First-principles data

MgSnTe2 [P-3m1]
functional: r²SCAN+rVV10
calculated band-gap energy: 0.2 eV

Ag23CdTcSb7O32 [C2]
functional: r²SCANh
calculated band-gap energy: 0.6 eV